Computed values

formula	symmetry	functional	lowest q = 0 optical phonon frequency ν_opt (minus sign if imaginary) [1/cm]	lattice thermal conductivity at 300 K, averaged over x, y and z [W m-1 K-1]	phonon thermal conductivity κph in the plane normal to c at 300 K [W m-1 K-1]	κL along the c axis at 300 K [W m-1 K-1]	isotopically pure lattice thermal conductivity κ_pure at 300 K, averaged over x, y and z [W m-1 K-1]
KInTe2	I4/mcm	r2SCAN meta-GGA	52.26	1.350	0.717	2.615	1.361